Q: What does r²SCAN+rVV10 give for neutral antisite Co on the Y sublattice (CoY) in yttrium cobalt nickel oxide Y2CoNiO6 (R-3, rhombohedral) (pure-element reservoirs, 40-atom supercell) (remark: doubtful: it includes the strain energy of another functional's geometry)?
A: The formation enthalpy is 8.10 eV.